Relaxed structures from a DFT study of interstitial Si in MgZn7Se8 (F-43m)

They can include metastable forms and reference structures, such as a clean host or a free molecule. Learned potentials proposed many of the starting structures, and made any amorphous part.

A periodic cell (Mg4Se32SiZn28, charge -2), relaxed in r2SCAN with forces of up to 0.20 eV/Å left:
65
Lattice="0 11.4043 0 -11.4043 0 0 0 0 11.4043" pbc="T T T"
Zn -8.507 2.882 0.083
Se -4.382 7.469 1.152
Se -4.287 1.344 1.341
Se -7.226 10.046 1.325
Se -1.484 4.328 1.365
Se -10.014 7.156 1.351
Se -1.466 10.003 1.365
Se -10.006 1.516 1.455
Se -7.17 4.273 1.489
Zn -3.102 5.933 2.559
Zn -11.397 8.644 2.749
Zn -8.607 0.047 2.813
Zn -8.621 5.732 2.822
Zn -5.81 8.618 2.765
Zn -2.881 11.366 2.82
Zn -5.573 2.785 2.901
Zn -0.113 2.917 2.875
Si -4.629 4.675 3.759
Se -1.506 7.32 4.008
Se -7.216 1.459 4.202
Se -10.027 4.283 4.241
Se -7.325 7.312 4.195
Se -4.311 9.947 4.197
Se -10.012 10.027 4.214
Se -1.414 1.328 4.27
Se -2.889 4.531 5.224
Zn -5.825 5.734 5.43
Mg -0.455 5.544 5.548
Mg -5.765 0 5.649
Zn -2.891 8.51 5.622
Zn -8.585 2.889 5.669
Zn -8.728 8.575 5.696
Zn -11.398 11.367 5.677
Zn -2.449 2.523 6.187
Se -10.123 7.068 7.01
Se -9.941 1.382 7.115
Se -7.16 4.324 7.066
Se -4.313 7.102 7.068
Se -7.207 9.911 7.105
Se -1.455 9.963 7.071
Se -4.311 1.395 7.19
Se -1.087 4.127 7.619
Zn -2.858 5.605 8.444
Zn -8.649 5.709 8.443
Zn -5.754 2.899 8.514
Zn -5.705 8.515 8.456
Zn -0.036 8.494 8.47
Zn -8.525 11.372 8.523
Zn -2.852 11.374 8.518
Zn -11.132 2.671 8.843
Se -7.214 7.15 9.836
Se -7.166 1.455 9.949
Se -4.281 4.241 9.925
Se -1.464 7.127 9.92
Se -9.973 9.916 9.858
Se -4.335 10.016 9.851
Se -1.469 1.383 9.969
Se -9.859 4.305 10.077
Zn -2.82 8.69 11.225
Zn -8.576 8.528 11.318
Zn -5.733 11.397 11.315
Zn -2.871 2.845 11.384
Mg -5.763 5.718 11.379
Zn -0.037 5.694 11.365
Mg -11.348 11.397 11.377

A periodic cell (Mg8Se64SiZn56, charge -2), relaxed in r2SCAN:
129
Lattice="-11.4043 0 11.4043 0 11.4043 11.4043 -11.4043 11.4043 0" pbc="T T T"
Zn -8.515 8.525 0.009
Zn -2.847 5.698 2.85
Zn -11.375 8.638 2.807
Zn -5.708 8.529 2.864
Zn -8.518 11.402 2.89
Se -4.286 4.274 4.273
Se -7.155 7.112 4.285
Se -9.967 10 4.281
Se -12.845 12.838 4.269
Zn -8.592 2.872 5.723
Zn -2.858 2.855 5.707
Zn -5.72 5.696 5.701
Zn -8.643 8.497 5.725
Zn -2.84 8.538 5.721
Zn -11.423 11.402 5.699
Mg -5.706 11.378 5.706
Mg -11.394 17.103 5.71
Se -10.105 7.058 7.045
Se -7.144 4.282 7.137
Se -4.289 7.119 7.134
Se -7.209 9.916 7.137
Se -12.857 9.974 7.102
Se -9.991 12.841 7.108
Se -15.663 12.878 7.166
Se -12.878 15.66 7.165
Zn -8.636 5.741 8.491
Zn -11.425 8.514 8.504
Zn -5.741 8.552 8.543
Zn -14.252 11.403 8.541
Zn -8.581 11.398 8.53
Zn -11.411 14.254 8.546
Zn -5.709 2.872 8.577
Zn -2.867 5.711 8.578
Zn -19.872 11.373 8.59
Zn -2.825 11.389 8.576
Zn -11.38 19.938 8.574
Zn -11.094 2.679 8.912
Se -7.205 7.153 9.905
Se -9.984 9.937 9.904
Se -4.33 10.04 9.911
Se -12.872 12.871 9.935
Se -7.177 12.86 9.948
Se -12.844 7.112 9.966
Se -15.66 9.957 9.963
Se -18.492 12.824 10.025
Se -15.655 15.657 9.975
Se -9.992 15.693 9.96
Se -12.826 18.544 9.977
Se -9.805 4.309 10.14
Zn -2.819 8.706 11.275
Zn -14.243 2.842 11.404
Zn -11.401 5.716 11.391
Mg -5.741 5.715 11.431
Zn -14.236 8.542 11.391
Zn -8.574 8.565 11.367
Zn -17.059 11.367 11.412
Mg -11.414 11.405 11.39
Zn -5.743 11.451 11.368
Zn -14.239 14.268 11.444
Zn -8.599 14.262 11.406
Zn -11.406 17.096 11.416
Mg -5.704 17.088 11.408
Mg -22.719 11.381 11.453
Zn -19.838 14.268 11.526
Se -15.766 18.869 12.597
Se -12.822 4.271 12.832
Se -9.989 7.144 12.817
Se -18.517 9.962 12.842
Se -7.203 10.062 12.776
Se -15.633 12.756 12.812
Se -4.303 12.842 12.824
Se -12.854 15.739 12.824
Se -9.968 18.539 12.822
Se -12.862 21.411 12.828
Se -15.646 7.149 12.865
Se -12.853 9.929 12.858
Se -21.308 12.869 12.902
Se -10.026 12.917 12.868
Se -18.52 15.651 12.943
Se -7.195 15.651 12.868
Zn -14.475 17.351 14.006
Zn -8.54 5.729 14.241
Zn -5.769 8.638 14.205
Zn -2.876 11.406 14.245
Zn -8.604 11.47 14.225
Zn -11.394 8.558 14.252
Zn -14.234 11.371 14.279
Zn -22.794 14.262 14.269
Zn -11.509 14.315 14.318
Zn -5.731 14.258 14.251
Zn -8.61 17.089 14.285
Zn -16.923 14.209 14.366
Si -15.985 16.106 15.221
Se -12.876 18.709 15.475
Se -18.674 18.713 15.627
Se -15.685 21.376 15.635
Se -12.856 7.153 15.652
Se -15.645 9.909 15.664
Se -9.993 10.015 15.663
Se -12.784 12.72 15.73
Se -18.547 12.841 15.661
Se -7.194 12.883 15.654
Se -21.339 15.656 15.653
Se -10.007 15.663 15.696
Se -14.226 15.943 16.648
Zn -17.19 17.149 16.883
Mg -11.827 16.935 17.009
Zn -8.611 8.633 17.119
Zn -11.364 11.37 17.142
Mg -5.723 11.42 17.106
Zn -19.918 14.266 17.104
Zn -14.273 19.919 17.05
Zn -13.811 13.936 17.647
Se -18.528 15.716 18.516
Se -15.679 18.5 18.508
Se -12.812 9.952 18.559
Se -15.672 12.793 18.637
Se -9.906 12.77 18.595
Se -21.345 18.569 18.57
Se -18.532 21.333 18.58
Se -12.47 15.503 19.075
Zn -17.123 14.298 19.944
Zn -14.223 17.01 19.873
Zn -17.039 19.913 19.924
Zn -19.938 17.098 19.952
Se -18.54 18.557 21.343
Se -12.831 12.774 21.448
Se -15.646 15.631 21.357
Se -21.306 21.326 21.362

A periodic cell (Mg4Se32SiZn28, charge -2), relaxed in r2SCAN with forces of up to 0.13 eV/Å left:
65
Lattice="0 11.4043 0 -11.4043 0 0 0 0 11.4043" pbc="T T T"
Zn -8.571 8.53 0.022
Zn -5.616 0.04 0.072
Se -1.513 4.483 1.188
Se -9.992 1.518 1.406
Se -4.241 1.467 1.432
Se -7.241 4.276 1.366
Se -10.011 7.114 1.375
Se -4.32 7.243 1.377
Se -1.466 9.944 1.406
Se -7.159 10.017 1.391
Zn -0.237 2.94 2.682
Zn -2.934 5.746 2.745
Zn -8.606 0.058 2.805
Zn -5.756 2.894 2.751
Zn -8.593 5.707 2.818
Zn -0.043 8.528 2.793
Zn -5.772 8.58 2.821
Zn -2.739 11.332 3.007
Si -1.895 1.853 3.887
Se -9.979 4.269 4.131
Se -4.56 4.542 4.144
Se -7.19 1.483 4.184
Se -7.217 7.188 4.219
Se -1.504 7.153 4.178
Se -9.951 9.917 4.213
Se -4.309 9.893 4.229
Zn -3.1 3.056 5.451
Se -0.352 1.7 5.562
Zn -8.732 2.748 5.649
Mg -0.051 5.66 5.642
Mg -5.707 0.046 5.66
Zn -5.876 5.81 5.718
Zn -8.582 8.541 5.695
Zn -2.891 8.516 5.661
Zn -10.942 11.049 6.111
Se -4.278 1.537 7.099
Se -7.206 4.277 7.072
Se -1.666 4.399 7.101
Se -9.986 7.149 7.119
Se -4.341 7.155 7.109
Se -7.113 9.906 7.133
Se -1.456 9.893 7.133
Se -9.519 1.297 7.497
Zn -0.242 2.581 8.015
Zn -2.887 0.037 8.468
Zn -5.749 2.872 8.496
Zn -8.614 5.661 8.536
Zn -0.013 8.524 8.539
Zn -2.91 5.793 8.568
Zn -5.708 8.542 8.56
Zn -8.243 11.234 8.832
Se -1.491 1.479 9.849
Se -10.098 4.225 9.818
Se -4.309 4.288 9.892
Se -7.217 7.167 9.905
Se -1.468 7.202 9.945
Se -4.296 10.016 9.937
Se -9.948 9.906 9.968
Se -7.007 1.469 10.097
Zn -11.38 5.741 11.229
Zn -8.656 2.893 11.301
Zn -2.901 2.888 11.333
Mg -0.026 0.048 11.355
Mg -5.75 5.726 11.364
Zn -2.877 8.605 11.366

A periodic cell (Mg4Se32SiZn28, charge -2), relaxed in r2SCAN with forces of up to 0.11 eV/Å left:
65
Lattice="0 11.4043 0 -11.4043 0 0 0 0 11.4043" pbc="T T T"
Zn -8.528 8.521 0.013
Mg -5.852 5.853 0.407
Se -7.243 3.857 1.209
Se -7.05 10.011 1.295
Se -4.25 1.477 1.43
Se -1.443 4.31 1.423
Se -10.105 7.141 1.352
Se -4.028 7.321 1.446
Se -1.405 10.047 1.412
Se -9.913 1.344 1.56
Zn -8.876 5.304 2.477
Zn -11.369 2.818 2.733
Zn -2.692 0.162 2.816
Zn -0.073 8.571 2.822
Zn -5.441 8.829 2.832
Zn -5.792 2.803 2.878
Zn -2.884 5.712 2.88
Se -6.92 6.445 2.884
Zn -7.756 10.231 3.668
Se -7.148 1.286 4.276
Se -1.419 1.606 4.301
Se -9.991 4.186 4.269
Se -4.39 4.366 4.286
Se -1.452 7.16 4.269
Se -10.159 10.01 4.309
Se -3.951 10.175 4.298
Si -6.864 7.97 4.628
Zn -0.036 0.145 5.695
Zn -8.477 2.812 5.671
Zn -2.942 2.976 5.671
Mg -0.007 5.695 5.721
Zn -5.747 6.134 5.682
Zn -8.852 8.43 5.692
Zn -2.772 8.611 5.748
Mg -5.607 0.003 5.806
Se -7.095 4.396 7.027
Se -9.956 1.472 7.137
Se -4.242 1.587 7.222
Se -1.516 4.286 7.186
Se -4.141 7.216 7.243
Se -7.151 9.934 7.193
Se -1.391 10.095 7.164
Se -10.045 7.115 7.296
Zn -0.027 2.889 8.52
Zn -8.519 11.378 8.523
Zn -2.857 0.096 8.567
Zn -5.731 3.022 8.573
Zn -8.518 5.663 8.58
Zn -5.691 8.583 8.6
Zn -0.01 8.649 8.591
Zn -2.875 5.715 8.658
Se -7.125 1.438 9.864
Se -1.472 1.541 9.962
Se -10.019 4.273 9.965
Se -7.132 7.131 9.979
Se -1.419 7.192 9.956
Se -9.92 9.978 9.965
Se -4.255 10.06 9.975
Se -4.356 4.399 10.076
Zn -8.762 2.582 11.29
Mg -11.345 0.111 11.397
Zn -5.693 0.114 11.367
Zn -2.912 2.947 11.386
Zn -0.079 5.727 11.355
Zn -2.763 8.671 11.355

A periodic cell (Mg8Se64SiZn56, charge -1, atomic moments summing to 0.5 μB), relaxed in r2SCAN:
129
Lattice="-11.4043 0 11.4043 0 11.4043 11.4043 -11.4043 11.4043 0" pbc="T T T"
Zn -5.706 2.865 2.845
Zn -11.401 8.565 2.848
Zn -2.846 0.033 2.853
Zn -8.575 5.714 2.867
Zn -5.761 8.594 2.897
Zn -8.427 11.286 2.909
Zn -3.192 6.142 3.204
Se -4.323 4.3 4.33
Se -7.156 7.129 4.31
Se -9.969 9.953 4.302
Se -12.789 12.799 4.285
Zn -8.548 2.85 5.708
Mg -11.407 5.7 5.715
Zn -14.247 8.556 5.697
Zn -11.41 11.39 5.724
Zn -14.209 14.262 5.675
Zn -5.74 5.709 5.75
Zn -8.578 8.543 5.751
Mg -5.737 11.438 5.761
Zn -3 8.8 5.938
Se -7.121 4.253 7.149
Se -12.822 9.953 7.145
Se -9.982 12.832 7.129
Se -15.616 12.852 7.128
Se -12.844 15.678 7.118
Se -9.952 7.137 7.196
Se -4.325 7.152 7.186
Se -7.187 9.95 7.193
Zn -2.832 5.716 8.532
Zn -14.249 11.401 8.544
Zn -17.06 14.237 8.533
Zn -11.414 14.27 8.525
Zn -5.756 14.264 8.533
Zn -11.39 2.829 8.573
Zn -14.254 5.702 8.55
Zn -8.529 5.68 8.568
Zn -11.412 8.535 8.587
Zn -5.737 8.569 8.6
Zn -8.585 11.421 8.572
Zn -2.87 11.43 8.598
Se -18.473 12.795 9.935
Se -12.856 12.863 9.935
Se -15.622 15.645 9.93
Se -9.909 4.234 9.969
Se -12.828 7.097 9.998
Se -7.158 7.152 9.966
Se -9.95 9.945 9.958
Se -15.658 9.955 9.961
Se -4.293 9.985 10.005
Se -7.154 12.839 9.988
Se -9.994 15.688 9.963
Se -12.829 18.529 9.979
Zn -11.365 5.671 11.417
Zn -14.24 8.532 11.426
Zn -8.491 8.6 11.417
Zn -2.847 8.562 11.41
Zn -17.071 11.387 11.39
Mg -11.419 11.395 11.409
Zn -5.719 11.428 11.428
Zn -19.896 14.198 11.393
Zn -14.246 14.252 11.394
Zn -8.585 14.264 11.403
Mg -17.086 17.094 11.397
Zn -11.411 17.104 11.405
Mg -5.751 17.1 11.398
Si -12.499 3.643 12.504
Se -15.787 7.249 12.844
Se -9.872 7.199 12.812
Se -18.494 9.936 12.795
Se -21.102 12.61 12.793
Se -15.663 12.82 12.822
Se -4.301 12.839 12.828
Se -18.537 15.626 12.85
Se -12.831 15.673 12.832
Se -9.984 18.533 12.827
Se -12.87 9.933 12.879
Se -7.104 10.004 12.864
Se -9.959 12.857 12.868
Se -7.195 15.65 12.876
Se -15.638 18.556 12.862
Se -12.861 21.359 12.866
Se -12.523 5.546 13.712
Zn -22.615 13.989 14.108
Zn -8.561 5.675 14.235
Zn -11.44 8.502 14.284
Zn -14.257 11.399 14.27
Zn -8.557 11.409 14.278
Zn -17.091 14.246 14.251
Zn -11.406 14.253 14.26
Zn -14.249 17.108 14.259
Zn -17.096 19.949 14.265
Se -21.312 15.54 15.591
Se -12.852 18.561 15.647
Se -15.635 21.347 15.646
Se -15.717 10.015 15.674
Se -9.978 9.974 15.686
Se -12.828 12.826 15.689
Se -18.536 12.856 15.654
Se -7.155 12.868 15.657
Se -9.954 15.642 15.66
Se -15.666 15.672 15.681
Se -18.525 18.513 15.668
Se -12.98 7.507 15.969
Mg -11.487 5.67 16.866
Zn -11.39 11.404 17.114
Zn -19.95 14.254 17.091
Zn -14.249 14.253 17.122
Zn -17.103 17.107 17.098
Zn -19.97 19.929 17.094
Mg -17.1 22.798 17.101
Se -9.955 12.822 18.534
Se -18.551 15.688 18.51
Se -21.411 18.496 18.466
Se -15.673 18.53 18.52
Se -18.561 21.324 18.541
Se -12.806 10.067 18.631
Se -15.654 12.879 18.588
Se -12.851 15.637 18.577
Zn -19.998 17.121 19.904
Zn -22.795 19.906 19.912
Zn -17.105 19.95 19.948
Zn -19.941 22.782 19.948
Se -12.861 12.832 21.323
Se -15.724 15.675 21.292
Se -18.592 18.554 21.311
Se -21.348 21.308 21.307
Zn -14.328 14.325 22.741
Mg -11.392 11.389 22.782
Zn -19.96 19.949 22.785

A periodic cell (Mg4Se32SiZn28, charge -1, atomic moments summing to 0.5 μB), relaxed in r2SCAN with forces of up to 0.11 eV/Å left:
65
Lattice="0 11.4043 0 -11.4043 0 0 0 0 11.4043" pbc="T T T"
Zn -2.846 2.742 0.01
Zn -8.514 2.824 0.048
Zn -11.366 5.644 0.002
Zn -8.58 8.488 0.036
Mg -11.379 11.364 0.012
Mg -5.69 5.661 0.095
Se -4.237 1.145 1.248
Se -4.165 7.234 1.347
Se -1.372 4.194 1.371
Se -7.142 9.91 1.428
Se -9.931 1.416 1.463
Se -7.13 4.143 1.516
Se -9.973 7.05 1.451
Se -1.4 9.883 1.461
Zn -5.569 2.56 2.772
Zn -2.803 5.65 2.818
Zn -0.018 2.755 2.877
Zn -8.513 5.644 2.905
Zn -5.71 8.443 2.882
Zn 0.001 8.466 2.876
Zn -8.58 11.331 2.86
Zn -2.822 11.307 2.857
Si -3.862 3.602 3.956
Se -5.043 5.524 3.987
Se -7.183 1.366 4.235
Se -1.397 1.314 4.298
Se -9.962 4.189 4.254
Se -1.45 7.101 4.268
Se -7.426 7.342 4.345
Se -4.253 9.88 4.258
Se -10.065 9.986 4.275
Zn -8.545 2.801 5.674
Mg -11.395 5.659 5.732
Zn -2.884 8.476 5.707
Mg -5.676 11.392 5.716
Zn -0.023 11.363 5.729
Zn -2.753 2.897 5.815
Zn -8.729 8.698 5.815
Zn -6.01 6.014 6.041
Se -9.968 1.388 7.131
Se -1.431 9.914 7.134
Se -4.213 1.436 7.194
Se -7.167 4.223 7.186
Se -9.962 7.133 7.216
Se -7.156 9.945 7.203
Se -1.394 4.245 7.286
Se -4.258 7.142 7.271
Zn -2.84 11.368 8.534
Zn -11.357 2.798 8.596
Zn -5.677 2.797 8.588
Zn -8.573 5.661 8.604
Zn -5.738 8.523 8.618
Zn -0.018 8.516 8.584
Zn -8.564 11.38 8.58
Zn -2.855 5.657 8.657
Se -1.426 1.394 9.934
Se -4.258 9.935 9.913
Se -7.137 1.387 9.984
Se -9.943 4.215 10.01
Se -4.249 4.187 10.006
Se -7.167 7.1 9.993
Se -1.391 7.09 10.01
Se -9.936 9.895 9.957
Zn -2.808 8.59 11.343
Zn -5.747 11.247 11.309

A periodic cell (Mg4Se32SiZn28, charge -1, atomic moments summing to 0.4 μB), relaxed in r2SCAN with forces of up to 0.16 eV/Å left:
65
Lattice="0 11.4043 0 -11.4043 0 0 0 0 11.4043" pbc="T T T"
Mg -0.008 0.021 0.03
Zn -2.84 2.822 0.024
Zn -0.029 5.675 -0.001
Zn -8.55 8.523 -0.001
Zn -2.865 8.527 0.035
Zn -5.704 0.016 0.056
Zn -8.598 2.968 0.143
Se -1.435 4.264 1.448
Se -9.998 7.084 1.408
Se -1.53 9.974 1.412
Se -4.252 1.435 1.471
Se -9.964 1.477 1.506
Se -7.146 4.344 1.48
Se -4.252 7.151 1.496
Se -7.151 9.97 1.457
Zn -0.178 8.462 2.682
Zn -5.675 2.938 2.806
Zn -0.035 2.831 2.894
Zn -8.596 5.666 2.869
Zn -2.878 5.672 2.868
Zn -5.737 8.552 2.888
Zn -8.584 11.379 2.927
Zn -2.854 11.389 2.891
Se -10.256 9.904 4.05
Se -7.13 1.592 4.143
Se -7.1 7.001 4.245
Se -1.481 7.117 4.242
Se -1.425 1.401 4.326
Se -9.96 4.215 4.277
Se -4.247 4.255 4.307
Se -4.221 9.909 4.262
Zn -8.815 8.248 5.393
Mg -5.662 0.068 5.627
Zn -8.564 2.786 5.736
Zn -2.82 2.843 5.744
Zn -5.707 5.613 5.74
Mg -0.015 5.682 5.715
Zn -2.844 8.519 5.729
Zn -11.364 11.348 5.731
Se -7.868 10.284 5.938
Se -4.21 7.013 7.118
Se -9.959 1.383 7.205
Se -4.226 1.488 7.192
Se -7.141 4.232 7.168
Se -1.425 4.225 7.187
Se -9.976 7.127 7.192
Se -1.444 9.967 7.156
Si -6.71 10.3 7.877
Zn -5.575 8.447 8.517
Zn -11.375 2.821 8.556
Zn -5.714 2.825 8.623
Zn -8.545 5.676 8.588
Zn -2.804 5.651 8.588
Zn -0.001 8.581 8.586
Zn -2.891 11.377 8.609
Zn -8.434 0.095 8.825
Se -1.456 1.46 9.95
Se -7.15 7.132 9.947
Se -4.212 4.236 9.975
Se -9.997 4.277 10
Se -1.426 7.127 9.995
Se -9.97 9.948 10.009
Se -4.235 9.971 10.096
Se -7.108 1.628 10.235
Mg -5.68 5.722 11.39

A periodic cell (Mg4Se32SiZn28, charge +3, atomic moments summing to 0.7 μB), relaxed in r2SCAN:
65
Lattice="0 11.4043 0 -11.4043 0 0 0 0 11.4043" pbc="T T T"
Mg -2.804 11.378 0.02
Zn -2.82 3.025 0.083
Zn -8.5 8.542 0.053
Se -9.899 1.42 1.362
Se -4.245 1.444 1.443
Se -7.134 4.241 1.446
Se -1.341 4.318 1.446
Se -9.937 7.126 1.414
Se -7.073 9.96 1.441
Se -4.234 7.11 1.486
Se -1.485 9.861 1.538
Zn -11.375 2.86 2.855
Zn -8.51 5.708 2.851
Zn -2.813 5.693 2.882
Zn -5.663 8.517 2.879
Zn -8.502 11.35 2.858
Zn -2.844 0.008 3.049
Zn -5.774 2.954 2.964
Zn -11.26 8.436 2.964
Se -7.15 1.441 4.229
Se -9.892 4.225 4.211
Se -1.363 1.451 4.285
Se -4.223 4.27 4.289
Se -7.093 7.119 4.279
Se -1.422 7.143 4.259
Se -4.236 9.914 4.288
Se -9.936 9.986 4.273
Zn -11.355 0.012 5.685
Mg -5.671 0.018 5.714
Zn -8.506 2.871 5.695
Zn -2.799 2.863 5.719
Mg -11.328 5.697 5.703
Zn -5.665 5.694 5.698
Zn -8.51 8.546 5.691
Zn -2.815 8.521 5.709
Se -9.921 1.423 7.099
Se -7.077 4.28 7.12
Se -4.225 7.108 7.126
Se -1.342 9.954 7.084
Se -4.181 1.469 7.159
Se -1.4 4.242 7.158
Se -9.893 7.189 7.175
Se -7.138 9.953 7.159
Zn -11.218 2.959 8.441
Zn -5.781 8.428 8.441
Zn -2.821 11.318 8.379
Zn -8.475 0.055 8.514
Zn -5.635 2.879 8.523
Zn -8.507 5.705 8.528
Zn -2.794 5.688 8.534
Zn -11.375 8.546 8.541
Se -7.073 1.464 9.935
Se -4.178 4.244 9.928
Se -1.361 7.117 9.95
Se -1.302 1.444 9.957
Se -9.919 4.299 9.975
Se -7.152 7.169 9.96
Se -9.9 10.038 9.984
Se -4.246 9.952 9.954
Zn -8.471 2.888 11.344
Si -11.23 0.003 11.4
Zn -5.82 0.01 11.385
Zn -11.354 5.713 11.384
Mg -5.669 5.685 11.379
Zn -2.843 8.352 11.392

A periodic cell (Mg4Se32SiZn28, charge +4), relaxed in HSE06 with forces of up to 0.15 eV/Å left:
65
Lattice="0 11.4043 0 -11.4043 0 0 0 0 11.4043" pbc="T T T"
Zn -2.855 3.047 0.134
Zn -8.503 8.533 0.076
Se -9.975 1.347 1.334
Se -1.208 10.077 1.321
Se -7.149 4.235 1.411
Se -9.926 7.102 1.411
Se -4.294 1.461 1.458
Se -1.34 4.317 1.454
Se -4.187 7.168 1.462
Se -7.084 9.943 1.455
Zn -11.395 2.871 2.87
Zn -8.494 5.691 2.853
Zn -2.811 5.706 2.864
Zn -5.653 8.524 2.878
Zn -8.501 11.321 2.867
Zn -2.851 0.122 3.039
Zn -5.818 2.992 2.99
Zn -11.179 8.386 3.009
Se -7.152 1.415 4.227
Se -9.893 4.219 4.216
Se -1.419 7.158 4.244
Se -4.185 9.941 4.232
Se -1.343 1.456 4.308
Se -4.22 4.28 4.281
Se -7.087 7.126 4.274
Se -9.928 9.985 4.295
Zn -11.35 0.002 5.699
Mg -5.654 0.005 5.699
Zn -8.489 2.859 5.691
Zn -2.805 2.865 5.711
Mg -11.336 5.701 5.701
Zn -5.668 5.7 5.698
Zn -8.495 8.545 5.708
Zn -2.812 8.536 5.696
Se -9.92 1.418 7.097
Se -7.077 4.276 7.125
Se -4.222 7.117 7.118
Se -1.339 9.946 7.083
Se -4.181 1.462 7.168
Se -1.409 4.241 7.161
Se -9.893 7.184 7.182
Se -7.146 9.986 7.164
Zn -11.182 2.993 8.403
Zn -5.817 8.408 8.407
Zn -2.855 11.268 8.351
Zn -8.496 0.075 8.528
Zn -5.648 2.872 8.53
Zn -8.49 5.707 8.541
Zn -2.806 5.69 8.536
Zn -11.393 8.533 8.531
Se -7.083 1.455 9.943
Se -4.18 4.233 9.941
Se -1.342 7.093 9.942
Se -4.292 9.944 9.939
Se -9.922 4.302 9.98
Se -7.153 7.173 9.983
Se -1.199 1.336 10.061
Se -9.978 10.071 10.057
Zn -8.498 2.871 11.322
Zn -2.858 8.355 11.274
Si -11.249 0.006 11.4
Mg -2.913 0.006 11.393
Zn -11.351 5.7 11.395
Mg -5.656 5.703 11.395
Zn -5.876 11.401 11.403

A periodic cell (Mg4Se32SiZn28, charge +3, net moment 1 μB), relaxed in HSE06 with forces of up to 0.11 eV/Å left:
65
Lattice="0 11.4043 0 -11.4043 0 0 0 0 11.4043" pbc="T T T"
Zn -2.862 3.041 0.022
Zn -11.352 5.68 0.003
Mg -5.658 5.723 0.013
Zn -5.844 11.393 0.006
Zn -8.474 8.492 0.075
Se -1.21 10.073 1.327
Se -4.27 1.452 1.449
Se -7.136 4.238 1.433
Se -1.36 4.281 1.439
Se -9.927 7.089 1.426
Se -9.894 1.359 1.452
Se -4.166 7.173 1.463
Se -7.079 9.934 1.465
Zn -11.374 2.855 2.865
Zn -8.498 5.685 2.87
Zn -2.796 5.698 2.854
Zn -5.64 8.521 2.879
Zn -8.473 11.325 2.909
Zn -2.798 0.082 3.004
Zn -5.786 2.972 2.979
Zn -11.207 8.431 2.969
Se -9.897 4.219 4.231
Se -1.415 7.17 4.229
Se -4.166 9.937 4.226
Se -7.14 1.44 4.253
Se -1.342 1.452 4.314
Se -4.22 4.293 4.274
Se -7.079 7.122 4.277
Se -9.927 9.974 4.31
Zn -8.517 2.849 5.718
Zn -2.812 2.871 5.702
Mg -11.339 5.714 5.686
Zn -5.667 5.695 5.704
Zn -8.498 8.529 5.715
Zn -2.796 8.544 5.701
Zn -11.352 11.396 5.72
Mg -5.658 11.387 5.677
Se -9.936 1.409 7.136
Se -4.24 1.485 7.114
Se -7.095 4.279 7.12
Se -1.414 4.261 7.139
Se -4.22 7.125 7.107
Se -1.36 9.96 7.117
Se -9.897 7.168 7.181
Se -7.136 9.967 7.161
Zn -11.27 2.952 8.447
Zn -5.786 8.421 8.426
Zn -2.862 11.377 8.357
Zn -5.674 2.87 8.53
Zn -2.812 5.697 8.528
Zn -11.373 8.536 8.545
Zn -8.508 0.023 8.554
Zn -8.516 5.682 8.552
Se -1.485 1.504 9.894
Se -4.239 4.286 9.915
Se -1.342 7.085 9.947
Se -4.27 9.951 9.947
Se -7.094 1.443 9.957
Se -9.936 4.263 9.991
Se -7.14 7.147 9.96
Se -9.895 9.949 10.041
Si -11.178 0.069 11.332
Zn -2.799 8.395 11.316
Mg -2.865 0.024 11.375
Zn -8.507 2.846 11.377

A periodic cell (Mg4Se32SiZn28, charge +2), relaxed in HSE06:
65
Lattice="0 11.4043 0 -11.4043 0 0 0 0 11.4043" pbc="T T T"
Zn -2.857 8.538 0.001
Zn -5.663 11.343 0.013
Se -4.294 1.42 1.42
Se -1.478 4.265 1.424
Se -4.277 7.145 1.439
Se -9.984 7.162 1.429
Se -7.142 9.979 1.42
Se -1.457 9.964 1.434
Se -9.92 1.526 1.472
Se -7.247 4.207 1.48
Si -9.793 4.101 1.576
Zn -5.676 8.588 2.825
Zn -2.898 11.356 2.826
Zn -5.68 2.788 2.9
Zn -2.903 5.725 2.865
Zn -0.046 8.589 2.865
Zn -8.516 11.365 2.898
Zn -0.304 2.736 2.964
Zn -8.459 5.999 2.982
Se -9.921 4.216 4.165
Se -1.478 7.162 4.22
Se -7.154 1.432 4.26
Se -4.293 4.268 4.267
Se -4.243 9.93 4.251
Se -9.989 9.979 4.269
Se -1.527 1.316 4.371
Se -7.031 7.22 4.373
Zn -8.518 2.794 5.731
Zn -2.898 2.86 5.735
Zn -5.667 5.673 5.746
Mg -0.03 5.722 5.665
Zn -2.858 8.536 5.714
Zn -8.58 8.585 5.739
Zn -11.398 11.345 5.747
Mg -5.687 11.38 5.713
Se -9.989 1.418 7.115
Se -7.141 4.269 7.116
Se -1.456 4.252 7.129
Se -9.968 7.144 7.137
Se -4.266 7.116 7.141
Se -1.434 9.949 7.142
Se -4.241 1.436 7.163
Se -7.151 9.932 7.158
Zn -0.045 2.821 8.507
Zn -5.673 2.862 8.504
Zn -8.547 5.721 8.516
Zn -8.581 11.35 8.507
Zn -2.858 5.684 8.552
Zn -5.698 8.537 8.552
Zn -0.008 8.538 8.553
Zn -2.856 11.376 8.556
Se -7.027 1.31 9.868
Se -1.48 1.468 9.931
Se -4.278 4.249 9.948
Se -9.981 4.256 9.935
Se -7.188 7.163 9.931
Se -9.97 9.957 9.948
Se -1.437 7.12 9.97
Se -4.265 9.948 9.974
Zn -8.444 2.705 11.094
Mg -0.031 0.025 11.37
Zn -2.903 2.824 11.369
Mg -5.743 5.721 11.373
Zn -0.053 5.726 11.368
Zn -8.549 8.581 11.371
